{"formula": "monoclinic hafnium dioxide", "sg": "P2_1/c, No. 14", "case": "ruthenium in an interstitial position (Ru_i), μ_tot(q = +2) = 2 μB, μ_tot(q = +1) = 1 μB", "xc": "HISS", "remark": "the spin is unsure; such barriers missed their lab check, and real ones can be far lower", "classical capture barrier from the configuration-coordinate curves (electron capture at charge +2) [eV]": 1.56, "Marcus capture barrier (electron capture at charge +2) [eV]": 1.44}
{"formula": "hexagonal La2O3", "sg": "P-3m1", "case": "vacancy of O, on the O site with 6 La neighbours at a mean 2.73 Å, net spin 1 μB at charge +1 and 0 μB at charge 0", "xc": "r2SCAN", "remark": "such barriers missed their lab check, and real ones can be far lower", "classical capture barrier from the configuration-coordinate curves (electron capture at charge +1) [eV]": 0.01, "Marcus capture barrier (electron capture at charge +1) [eV]": 0.01}
{"formula": "beta-Si3N4", "sg": "P63/m", "case": "Nb on Si's site, net spin 1 μB at charge -2 and 0 μB at charge -3", "xc": "r2SCAN", "remark": "one charge is never the lowest (negative U); one vibration describes it poorly; one charge would lose its carrier to a band; such barriers missed their lab check, and real ones can be far lower", "classical capture barrier from the configuration-coordinate curves (electron capture at charge -2) [eV]": 0.86, "Marcus capture barrier (electron capture at charge -2) [eV]": 0.38, "Marcus capture barrier (hole capture at charge -3) [eV]": 2.40}
{"formula": "alpha-quartz SiO2", "sg": "P3221", "case": "Sb on Si's site, net spin 0 μB at charge +1 and 1 μB at charge 0", "xc": "HISS", "remark": "one vibration describes it poorly; such barriers missed their lab check, and real ones can be far lower", "classical capture barrier from the configuration-coordinate curves (hole capture at charge 0) [eV]": 0.97, "Marcus capture barrier (hole capture at charge 0) [eV]": 0.67}
{"formula": "gallium(III) nitride", "case": "gallium-on-nitrogen antisite (Ga_N), μ_tot(q = +1) = 3 μB, μ_tot(q = 0) = 2 μB", "xc": "HSE06", "remark": "from an extrapolated curve; such barriers missed their lab check, and real ones can be far lower", "classical capture barrier from the configuration-coordinate curves (electron capture at charge +1) [eV]": 0.09}
{"formula": "β-gallia", "sg": "C2/m, No. 12", "case": "copper-on-gallium substitution (Cu_Ga), 6-coordinate Ga site, mean Ga–O bond length 2.00 Å, spin-only moments 2 μB (charge 0) and 1 μB (charge -1)", "xc": "HISS", "remark": "from an extrapolated curve; such barriers missed their lab check, and real ones can be far lower", "classical capture barrier from the configuration-coordinate curves (electron capture at charge 0) [eV]": 0.93}
{"formula": "IGZO", "sg": "P2/m, No. 10", "case": "gallium–oxygen divacancy (V_Ga–V_O), cation-ordered structure, O site coordinated by 2 Ga + 2 Zn (mean distance 1.99 Å), total magnetic moment 1 μB for q = 0 and 0 μB for q = -1", "xc": "HISS", "remark": "from an extrapolated curve; such barriers missed their lab check, and real ones can be far lower", "classical capture barrier from the configuration-coordinate curves (hole capture at charge -1) [eV]": 0.08}
{"formula": "diamond cubic Si", "sg": "Fd-3m", "case": "interstitial Zn, net spin 0 μB at charge +2 and 1 μB at charge +1", "xc": "HSE06", "remark": "such barriers missed their lab check, and real ones can be far lower", "classical capture barrier from the configuration-coordinate curves (hole capture at charge +1) [eV]": 1.85, "Marcus capture barrier (hole capture at charge +1) [eV]": 2.18}
{"formula": "alpha-aluminium oxide", "sg": "R-3c, No. 167", "case": "cobalt in an interstitial position (Co_i), μ_tot(q = 0) = 1 μB, μ_tot(q = -1) = 0 μB", "xc": "r2SCAN", "remark": "one charge is never the lowest (negative U); a lower electronic state was found; such barriers missed their lab check, and real ones can be far lower", "classical capture barrier from the configuration-coordinate curves (electron capture at charge 0) [eV]": 0.27, "Marcus capture barrier (electron capture at charge 0) [eV]": 0.10, "Marcus capture barrier (hole capture at charge -1) [eV]": 2.35}
{"formula": "bixbyite In2O3", "sg": "Ia-3", "case": "S on O's site, net spin 0 μB at charge +2 and 1 μB at charge +1", "xc": "r2SCAN", "remark": "one charge is never the lowest (negative U); from an extrapolated curve; such barriers missed their lab check, and real ones can be far lower", "classical capture barrier from the configuration-coordinate curves (electron capture at charge +2) [eV]": 0.33, "Marcus capture barrier (electron capture at charge +2) [eV]": 0.22}
{"formula": "4H-silicon carbide", "case": "carbon divacancy (V_C–V_C), C(k) and C(k) sites, total magnetization 0 μ_B (q = 0) and 1 μ_B (q = -1)", "xc": "DD-r2SCAN", "remark": "from an extrapolated curve; such barriers missed their lab check, and real ones can be far lower", "classical capture barrier from the configuration-coordinate curves (electron capture at charge 0) [eV]": 0.24}
{"formula": "aluminum nitride", "case": "carbon in an interstitial position (C_i), μ_tot(q = +1) = 1 μB, μ_tot(q = 0) = 2 μB", "xc": "DD-r2SCAN", "remark": "the spin is unsure; from an extrapolated curve; such barriers missed their lab check, and real ones can be far lower", "classical capture barrier from the configuration-coordinate curves (hole capture at charge 0) [eV]": 1.13}